Simulation summary

We ran r2SCAN (VASP) on an interstitial sodium atom at a (0001) single Shockley fault (1SSF) with (3,1) stacking in carborundum (SiC) (P6₃mc) (4H polytype, Zhdanov numbers counted towards the Si face, charge +1, relative to its lowest site in the bulk on the polar fault's lower-energy side) (remark: not checked against measurements; uncertain by about 0.005 eV from the potential step across the fault) and found that its site energy (12.3 Å from the fault's middle towards the anion face, beside 4 C) is 1.395 eV, its site energy (12.3 Å from the fault's middle towards the cation face, beside 4 Si and 6 C) is 1.783 eV, its site energy (12.9 Å from the fault's middle towards the cation face, beside 4 C) is 1.403 eV and its site energy (12.9 Å from the fault's middle towards the anion face, beside 4 Si and 6 C) is 1.774 eV. When beryllium on an aluminum site at a coherent twin boundary (CTB) on (111) in aluminium (Al) (Fm3̄m) (relative to its site in the bulk) is calculated with PBEsol on rescaled r2SCAN geometries (VASP) (remark: not checked against measurements), the site energy (0.0 Å from the fault's middle, in hexagonal stacking) is 0.038 eV, the site energy (2.3 Å from the fault's middle, in cubic stacking) is 0.016 eV and the site energy (4.6 Å from the fault's middle, in cubic stacking) is -0.011 eV. We ran HSE06 on r2SCAN geometries (VASP) on tellurium on an arsenic site at a coherent twin boundary (CTB) on (111) in boron monoarsenide (BAs) (F4̄3m) (a rotation twin, charge +1, relative to its site in the bulk on the polar fault's lower-energy side) (remark: not checked against measurements; uncertain by about 0.005 eV from the potential step across the fault) and found that its site energy (1.1 Å from the fault's middle towards the cation face, in hexagonal stacking) is -0.024 eV and its site energy (1.7 Å from the fault's middle towards the anion face, in cubic stacking) is -0.019 eV. When Si-site Ge at the (111) ISF in elemental silicon (Si) (Fd3̄m) (charge 0, relative to its site in the bulk) is calculated with PBEsol on rescaled r2SCAN geometries (VASP) (remark: not checked against measurements), the site energy (0.4 Å from the fault's middle, in hexagonal stacking) is -0.007 eV and the site energy (2.8 Å from the fault's middle, in hexagonal stacking) is -0.011 eV. When interstitial Cu at the I3 (T2) stacking fault on (0001) in Ge (P63/mmc) (charge +1, relative to its lowest site in the bulk) is calculated with HSE06 on r2SCAN geometries (VASP) (remark: not checked against measurements; the reference site may not be converged), the site energy (1.7 Å from the fault's middle, beside 6 Ge) is 0.044 eV. We ran r2SCAN (VASP) on In-site Sb at the (111) ISF in indium monoantimonide (InSb) (F4̄3m) (charge 0, relative to its site in the bulk) (remark: not checked against measurements; the reference site may not be converged) and found that its site energy (0.5 Å from the fault's middle towards the cation face, in hexagonal stacking) is -0.068 eV, its site energy (3.3 Å from the fault's middle towards the anion face, in hexagonal stacking) is -0.025 eV, its site energy (4.3 Å from the fault's middle towards the cation face, in cubic stacking) is -0.023 eV and its site energy (7.1 Å from the fault's middle towards the anion face, in cubic stacking) is 0.075 eV. We ran PBEsol on rescaled r2SCAN geometries (VASP) on Ag-site Ir at the (111) ISF in metallic silver (Ag) (Fm3̄m) (relative to its site in the bulk) (remark: not checked against measurements) and found that its site energy (1.2 Å from the fault's middle, in hexagonal stacking) is 0.059 eV, its site energy (3.6 Å from the fault's middle, in cubic stacking) is 0.021 eV and its site energy (5.9 Å from the fault's middle, in cubic stacking) is 0.000 eV. When the Cd impurity on the (111) surface of palladium (Pd) (Fm3̄m) (unreconstructed, with the A step (close-packed, with a square microfacet), on the vicinal (557) surface with terraces 13.4 Å wide, one Cd per 8.2 Å of step, relative to Cd in place of a top-layer Pd atom in the terrace's middle) is calculated with RPBE on rescaled PBEsol geometries (remark: not checked against measurements), the site energy (in place of a step-edge Pd atom) is -0.06 eV, the site energy (in place of a top-layer Pd atom at the step's foot) is 0.09 eV, the site energy (attached to the step as an adatom, with the extra Pd atom at the bulk's energy) is 0.08 eV and the site energy (as an adatom on the terrace, with the extra Pd atom at the bulk's energy) is 0.61 eV. When In-site Ge at the (111) ISF in indium monophosphide (InP) (F4̄3m) (charge +1, relative to its site in the bulk on the polar fault's lower-energy side) is calculated with PBEsol on rescaled r2SCAN geometries (VASP) (remark: not checked against measurements; uncertain by about 0.005 eV from the potential step across the fault), the site energy (0.4 Å from the fault's middle towards the cation face, in hexagonal stacking) is 0.029 eV, the site energy (3.0 Å from the fault's middle towards the anion face, in hexagonal stacking) is 0.050 eV and the site energy (3.9 Å from the fault's middle towards the cation face, in cubic stacking) is -0.001 eV. We ran r2SCAN (VASP) on P-site Sn at the (111) ISF in gallium monophosphide (GaP) (F4̄3m) (charge -1, relative to its site in the bulk on the polar fault's lower-energy side) (remark: not checked against measurements; uncertain by about 0.005 eV from the potential step across the fault) and found that its site energy (0.4 Å from the fault's middle towards the anion face, in hexagonal stacking) is -0.042 eV, its site energy (2.8 Å from the fault's middle towards the cation face, in hexagonal stacking) is -0.035 eV, its site energy (3.6 Å from the fault's middle towards the anion face, in cubic stacking) is -0.004 eV, its site energy (5.9 Å from the fault's middle towards the cation face, in cubic stacking) is 0.000 eV and its site energy (9.9 Å from the fault's middle towards the anion face, in cubic stacking) is 0.003 eV. We ran r2SCAN+rVV10 on rescaled PBEsol geometries on the Si impurity on the (111) surface of copper (Cu) (Fm3̄m) (unreconstructed, with the A step (close-packed, with a square microfacet), on the vicinal (557) surface with terraces 12.4 Å wide, one Si per 7.6 Å of step, relative to Si in place of a top-layer Cu atom in the terrace's middle) (remark: not checked against measurements; sensitive to the k-mesh) and found that its site energy (in place of a step-edge Cu atom) is -0.02 eV, its site energy (in place of a top-layer Cu atom at the step's foot) is 0.20 eV, its site energy (attached to the step as an adatom, with the extra Cu atom at the bulk's energy) is 0.35 eV and its site energy (as an adatom on the terrace, with the extra Cu atom at the bulk's energy) is 1.43 eV. When As-site N at the (111) ISF in gallium monoarsenide (GaAs) (F4̄3m) (charge 0, relative to its site in the bulk) is calculated with r2SCAN (VASP) (remark: not checked against measurements), the site energy (0.4 Å from the fault's middle towards the anion face, in hexagonal stacking) is 0.031 eV, the site energy (2.9 Å from the fault's middle towards the cation face, in hexagonal stacking) is 0.028 eV, the site energy (3.7 Å from the fault's middle towards the anion face, in cubic stacking) is 0.010 eV and the site energy (10.2 Å from the fault's middle towards the anion face, in cubic stacking) is 0.001 eV.